Computed values

Within r2SCAN+rVV10, the reaction O-MoCl4* + H2O → O-MoCl3(OH)* + HCl (co-reactant's ligand exchange; following O-H* + MoCl5 → O-MoCl4* + HCl; the grafted Mo is bonded to one O of the surface) on hydroxyl-covered α-Al2O3(0001) surface bearing 15.3 bridging OH groups nm⁻² (periodic surface cell, 1.37 nm²) is found to have a net Bader charge of the reacting Mo atom at the saddle point of 2.26 e, a net Bader charge of the reacting Cl atom at the saddle point of -0.74 e, a net Bader charge of the reacting O atom at the saddle point of -1.18 e and a net Bader charge of the reacting H atom at the saddle point of 0.62 e.

Within HISS, a C dangling bond (backed by three Si) near the interface of SiO2 on the polar faces of 4H-SiC (0.8 Å into the 4H-SiC from interface 2, the C face, (000-1), of 4H-SiC against SiO2, total charge 0, reaction: C• + H2O → C-OH + H) (remark: one path at one site in one model; the released atom ends up bonded, not free; an end point may not be fully relaxed; not checked against measurements) is found to have an energy of the transition state with respect to the neutral dangling bond plus free H2O of 3.17 eV and an E_FS − E(DB⁰) − E(H2O, gas) of 2.10 eV.

the second transition state in the aqueous cleavage of the Si-C bond of Si(CH2SiH3)2(OH)-CH2SiH3 (a cluster model of SiC or SiCO) by HF2⁻ (3 further explicit waters, etchant at 1 mol/L, associative path; at this point: Si-C breaks and H transfer) was studied in B3LYP-D4/C-PCM, where its r(Si–C_leaving) equals 2.700 Å and its imaginary frequency magnitude equals 290 cm-1.

Within ωB97M(2) with measured sublimation enthalpies and rev-vdW-DF2's formation energy of the solid, the reaction Ir(acac)3(g) + Al(CH3CH(CH2)CH3)3(g) → IrAl(s) + 9/2 CH2CCHCCH(g) + 3/2 CO2(g) + 3 CO(g) + 15 H2(g) (acac: acetylacetonate) (remark: the same calculation in ωB97M-V missed its lab check) is found to have a heat of reaction at 298 K (ΔH) of 23.97 eV.

an isolated neutral Ga–Mo atom pair (lowest-energy spin-unrestricted solution found) was studied in scalar-relativistic Hartree-Fock (remark: unlike r2SCAN's), where its twice the total spin projection (2S_z) at 1.2 Å equals 3, its twice the total spin projection (2S_z) at 1.8 Å equals 5 and its twice the total spin projection (2S_z) at 2.4 Å equals 7.

An ordered substitutional alloy with Sn occupying 1/32 of the Si sites in elemental silicon in Fd-3m (electrically neutral I-43m cell of Si31Sn, shear loading along [11-2] on (111), fully relaxed apart from the imposed shear) was studied in DFT-r2SCAN, where its shear stress based on instantaneous area at a shear strain γ of 42% equals 8.28 GPa.

A Cl atom (bonded to In of the surface; accepting an H bond from O) of reacted HCl (split into Cl (on In) and H (on O)) on amorphous InGaZnO4 with 6.9 OH groups/nm² (adsorbed at a surface density of 0.86 × 10¹⁴ per cm²) was studied in HSE06 ΔSCF on r2SCAN+rVV10 geometries (remark: its lab check passed, but had no case like this; one small patch, and a learned potential made the glass; the surface is metastable, as it has a lower form; other products may be lower), where its Cl 2p3/2 BE (vs. E_vac of the adsorbate-free surface, one-point calibration to experiment) equals 203.50 eV.

Within DFT-r2SCAN, Tc substituting for Hf in monoclinic HfO₂ in P2₁/c, no. 14 (spin-polarized, total moment 2 μB at charge state +1 and 3 μB at charge state 0) (remark: such barriers missed their lab check, and real ones can be far lower) is found to have a Marcus barrier for electron capture in charge state +1 of 0.66 eV.

the gas-phase reaction Si(nPr)Cl3 + HF → Si(nPr)FCl2 + HCl was studied in transition-state theory on CCSD(T)//PBE0-D3(BJ) (remark: not checked against measurements; the barrier from the reactants' complex may be much higher), where its log10(k′/s⁻¹), with k′ the pseudo-first-order rate constant at 100 Pa co-reactant and 200 °C equals -11.5, its log10(k′/s⁻¹), with k′ the pseudo-first-order rate constant at 100 Pa co-reactant and 300 °C equals -9.1 and its log10(k′/s⁻¹), with k′ the pseudo-first-order rate constant at 100 Pa co-reactant and 400 °C equals -7.3.

Zn_Mg in magnesia (charge 0, atom: Mg with 6 O at 2.10 Å, 3.0 Å from the defect) was studied in PBEsol ΔSCF on r2SCAN geometries (remark: such values missed their lab check, which had only other elements; the frozen core may make Mg's shifts 10 to 20% too large), where its binding-energy shift of the Mg 2p photoemission peak from its position in the defect-free material equals 0.01 eV.

Within rev-vdW-DF2, Al* on Mo(321) with 5.4 pre-adsorbed Al* per nm² (cell cross-section 1.11 nm^2) is found to have a total net Bader charge summed over the adsorbate atoms of 0.38 e, an adsorption-induced work function shift Δφ of -0.08 eV and a largest harmonic frequency of the adsorbed species of 255 cm-1.

Within LC-ωPBE-D3(BJ)/SMD//B3LYP-D4, hydrolytic Si–N scission mediated by aqueous H3PO4 in a Si(NH2)(OH)2-NH2 cluster representing silicon nitride (associative pathway, 3 additional explicit waters, etchant concentration 1 mol/L) (remark: this method missed its lab check) is found to have a relative Gibbs energy of intermediate 3 (adduct, 25 °C, separated reactants = 0) of -66.1 kJ/mol, a ΔG‡ of TS4 (Si–N bond scission) measured from the separated reactants at 25 °C of -30.3 kJ/mol and a ΔG_PC relative to isolated reactants (T = 25 °C) of -70.2 kJ/mol.

the decomposition step of surface-bound cyclic C(CCHO)CCHCHCH to cyclic C(CCH)CCHCHCH plus adsorbed O on Rh(211) was studied in optB88-vdW//rev-vdW-DF2 (remark: the same calculation in rev-vdW-DF2 missed its lab check), where its activation energy (E_a) relative to the adsorbed reactant state equals 1.31 eV.

An ordered monolayer of the silanetriol C12H25F3O3Si (O-H* + R-Si(OH)3 → O-Si(OH)2R* + H2O, R = 12,12,12-trifluorododecyl) on α-quartz SiO2(0001) with 9.7 geminal silanols per nm² was studied in r2SCAN+rVV10 on rev-vdW-DF2 geometries (remark: not checked against measurements; the silanes aren't cross-linked; a small difference, which magnifies errors; at one density or more, includes a rearrangement of the surface), where its grafting energy per additional molecule between grafting densities of 3.25 and 4.87 nm⁻² (negative = favourable) equals -1.5 eV.

Within harmonic transition-state theory on r2SCAN+rVV10//rev-vdW-DF2, the reaction Al(hfac)* → Al* + hfac* on Ru(0001) (hfac: hexafluoroacetylacetonate) (remark: the same calculation in rev-vdW-DF2 missed its lab check on barriers) is found to have a lg(k_fwd/s⁻¹) at 200 °C of -3.3, a lg(k_fwd/s⁻¹) at 300 °C of -0.4, a lg(k_fwd/s⁻¹) at 400 °C of 1.7 and a log10 k_b (s⁻¹ per site, unit coverages) at 300 °C of 9.0.

Within r2SCAN+rVV10, monolayer WSe2 on a polar monolayer of α-In2Se3-type In2S3 (2×2 on √3×√3 cells, rotated by 30°, the polar layer strained to fit, the polar layer's dipole towards WSe2, which lies on its fourfold side) (remark: not checked against measurements) is found to have a valence band maximum relative to the vacuum above (at K in the supercell's folded zone) of -5.349 eV, a fraction of the VBM state localized on layer 1 from the bottom of 0.00 %, a fraction of the VBM state localized on layer 2 from the bottom of 100 %, a CBM at Γ of the folded supercell Brillouin zone, referenced to the top vacuum level of -3.938 eV, a layer 1 contribution to the CBM (layers counted from the bottom) of 94 % and a layer 2 contribution to the CBM (layers counted from the bottom) of 6 %.

Within PBE0-D3(BJ), the gas-phase reaction HfI → Hf + I (remark: spin-orbit coupling is treated only roughly) is found to have a r(Hf-I), leaving ligand, reactant geometry of 2.677 Å, a total Wiberg-Mayer bond order to the dissociating ligand of 1.26, a relaxed force constant of the bond that breaks of 155 N/m, a Q_Bader(L), L = leaving ligand, reactant geometry of -0.57 e and a ΔE_elec for dissociation into unrelaxed fragments of 353 kJ/mol.

Within PBEsol on rescaled r2SCAN geometries, a free-standing (110) slab, 0.21 nm thick, of ruthenium monosilicide in Pm-3m (1-atom-thick layer) is found to have a maximum magnetic moment per atomic site of 0.88 μ_B, a minimum local magnetic moment (negative if antiparallel to the largest) of -0.03 μ_B and a signed sum of atomic magnetic moments in the 2-atom cell of 0.85 μ_B.

Within r2SCAN+rVV10, the reaction [I]* + HfCp(NMe2)3 → NMe2* + [I]Hf(C5H5)(NMe2)2 (HfCp(NMe2)3 = (cyclopentadienyl)tris(dimethylamido)hafnium) at a full inhibitor layer of iodoethane (bound by EtI → C2H4* + I* + ½ H2; 2.7 per nm²) on bare W(110) surface (simulation cell cross-section 1.48 nm²) is found to have a Hf–I distance between the reacting atoms in the transition state of 3.18 Å, a Hf–N distance between the reacting atoms in the transition state of 2.74 Å and a N–W distance between the reacting atoms in the transition state of 2.28 Å.

Ta(HCl)(NH2)Cl3(ads) on nitrogen-terminated ε-TaN(10-11) was studied in rev-vdW-DF2, where its smallest bond length between Ta of the adsorbate and N of the surface equals 2.17 Å, its shortest adsorbate-surface Ta-Ta bond length equals 2.88 Å, its smallest bond length between Cl of the adsorbate and Ta of the surface equals 2.46 Å, its smallest bond length between N of the adsorbate and Ta of the surface equals 2.19 Å, its longest Ta–Cl bond in the adsorbed species equals 2.94 Å and its chlorine–hydrogen bond length in the adsorbate equals 1.34 Å.

The reaction N-H* + AlCl3 → N-AlCl2* + HCl on amorphous Si3N4, surface groups: 4.3 NH2/nm² + 4.3 NH/nm² (simulation cell cross-section 1.16 nm²) was studied in HSE06-D3(BJ)//r2SCAN+rVV10 (remark: not checked against measurements; its edge-sharing tetrahedra may be unusually reactive; one patch of a glass that a learned potential made; the slab has a lower form), where its net reaction energy with reactants and products at infinite separation equals -1.18 eV.

nitrogen substituting for oxygen in amorphous gallium zinc oxide with Ga:Zn = 2:1 (O site, d(Ga–O) = 1.85, 1.90, 1.90 Å in the defect-free cell, E_F = E_CBM, chemical potentials from ½N2 and ½O2) was studied in DFT-HSE06 (remark: a learned potential made the glass; not checked against measurements, and a related check on crystals missed; a single hole may be bound too weakly; one site in one model), where its defect formation energy, q = 0 equals 4.43 eV.

Within DFT-r2SCAN, an O atom (bonded to 4 Zn; 2.77 Å from the defect) at an O vacancy holding one H (charge -1; as H on metal; the missing O was bonded to 1 Ga and 3 Zn; nearest metals Zn at 1.4 Å, Zn at 1.9 Å, Zn at 2.0 Å, Ga at 2.3 Å and Zn at 3.3 Å) in amorphous Ga-Zn oxide (Ga:Zn = 1:5) (remark: not checked against measurements; a learned potential made the glass; it may ionize in a larger cell; metals trap two of the electrons, and in HSE06 such forms are almost never as stable as charge +1; without the cell's charged background, about 0.2 eV higher per unit of positive charge; with the core hole its sign may differ) is found to have a ΔE_B(O 1s, initial state) with respect to the pristine-film O average of -0.02 eV and an initial-state O 1s core-level binding energy shift relative to the same atom in the defect-free structure of 0.02 eV.

Y_Si in nickel monosilicide in Pnma was studied in RPBE on r2SCAN geometries (remark: not checked against measurements), where its E_sol(Y), μ_Y = E_bulk(Y), μ_Si = E_bulk(Si) equals 1.05 eV.

Within HSE06 (relaxed in HSE06), nitrogen substituting for oxygen in amorphous indium zinc oxide with In:Zn = 1:5 (on a fourfold-coordinated O site with Zn neighbors at 1.96, 1.99, 2.01 and 2.09 Å in the defect-free host) (remark: a learned potential made the glass; not checked against measurements, and a related check on crystals missed; one site in one model) is found to have an energy of the oxygen vacancy filling reaction with half a molecule of N2 (defect charge 0 unfilled and -1 filled, Fermi level at the conduction band minimum, negative if favoured) of 0.51 eV and an energy of the oxygen vacancy filling reaction with half a molecule of N2 (defect charge +2 unfilled and -1 filled, Fermi level at the conduction band minimum, negative if favoured) of 1.09 eV.

an NbOI2-type monolayer of NbOBr2 (at +4% biaxial strain, uniform polarization reversal at fixed lattice) was studied in HSE06 on r2SCAN+rVV10 geometries (remark: not checked against measurements; not at this method's own saddle), where its switching barrier equals 234.14 meV per 8-atom cell.

Within DFT-r2SCAN, an O atom (bonded to 3 In and 1 Zn; 2.81 Å from the defect) at an O vacancy holding two H (charge +2; as one H on metal and a hydroxyl; the missing O was bonded to 2 In and 2 Zn; nearest metals Zn at 1.9 Å, In at 2.2 Å, In at 2.2 Å, Zn at 2.6 Å and Zn at 3.5 Å) in amorphous multicomponent oxide with In, Ga and Zn cations in a mole ratio of 2:1:1 (remark: not checked against measurements; a learned potential made the glass; without the cell's charged background, about 0.2 eV higher per unit of positive charge; with the core hole its sign may differ) is found to have a ΔE_B(O 1s, initial state) with respect to the pristine-film O average of 0.32 eV and an initial-state O 1s core-level binding energy shift relative to the same atom in the defect-free structure of 0.22 eV.

Within RPBE ΔSCF on r2SCAN+rVV10 geometries, a surface Al atom (bonded to 6 Ru and 4 Al, and to W of the adsorbate; 0.1 Å below the adsorbate-free surface's top heavy atom; one of 2 alike) beside reacted WCl6 (split into Cl4W (on Al and Ru) and 2 × Cl (on Al and Ru)) on bare RuAl(110) (coverage 1.00 per nm²) (remark: its lab check passed, but had no case like this; other products may be lower) is found to have an Al 2p3/2 chemical shift referenced to the substrate's own Al 2p3/2 line of 0.36 eV.

the first intermediate in the aqueous cleavage of the Si-N bond of Si(OSiH3)2(OH)-NHSiH3 (a cluster model of silicon oxynitride) by OH⁻ (3 further explicit waters, etchant at 1 mol/L, associative path; at this point: adduct) was studied in B3LYP-D4/C-PCM, where its r(Si–N_leaving) equals 1.738 Å.

Within HSE06 on r2SCAN geometries, a Ga atom (neighbours O at 1.77, 1.80 and 1.88 Å; nearest metal Ga at 2.87 Å; 1.7 Å from the defect) at an O vacancy (charge +1; the missing O was bonded to 3 Ga; nearest metals Ga at 1.7 Å, Ga at 1.9 Å, Ga at 2.2 Å, Ga at 3.4 Å and Ga at 3.5 Å) in amorphous In-Ga-Zn oxide (In:Ga:Zn = 1:3:2) (remark: a learned potential made the glass; this form is never the stable one in HSE06) is found to have a s-orbital spin population in the atom's PAW sphere of 0.022 electrons, a p-orbital spin population in the atom's PAW sphere of 0.051 electrons and a n_d↑ − n_d↓ in the atom's PAW sphere of 0.016 electrons.

an isolated neutral Kr–Ru atom pair (zero of energy at infinitely separated atoms, lowest electronic state obtained) was studied in scalar-relativistic Hartree-Fock (remark: not checked against measurements), where its interatomic potential at 0.8 Å equals 483.1 eV, its interatomic potential at 0.9 Å equals 307.0 eV, its interatomic potential at 1 Å equals 195.4 eV, its interatomic potential at 1.1 Å equals 125.9 eV, its interatomic potential at 1.2 Å equals 82.41 eV and its interatomic potential at 1.3 Å equals 55.04 eV.

Within PW6B95-D3(BJ)//ωB97X-D3(BJ), the oxygen-transfer redox reaction MoOF4(g) + CO(g) → MoF4(g) + CO2(g) (remark: the same calculation in ωB97M-V missed its lab check on activation energies) is found to have a ΔH‡(298 K) relative to separated reactants on the triplet surface of 292.2 kJ/mol.